DFT results

Q: What does PET-OMat-S (machine-learned potential) give for Mo3Co3SnGeSi2 (Pm, No. 6) (remark: doubtful: the cell and its end members may not have kept one structure)?
A: The mixing enthalpy with respect to Pm Mo3Co3Ge2Si2 and Pm Mo3Co3Sn2Si2 is 29.87 meV per atom.